Computed values

tetragonal perovskite PTO, uniaxial [110] strain of +0.75% / HSE06+BSE / refractive index at 589 nm including excitonic effects 2.671 [expt.: unstrained PbTiO3 (tetragonal, P4mm): refractive index 2.75 (at 589 nm)]